TaAg$_{2}$CuSSe$_{3}$ (space group Cm, monoclinic) by AM05 (remark: doubtful: it includes the strain energy of another functional's geometry) → E$_{mix}$ (ref. Ag$_{3}$TaSSe$_{3}$ and Cu$_{3}$TaSSe$_{3}$, both R3m) -7.783 meV/atom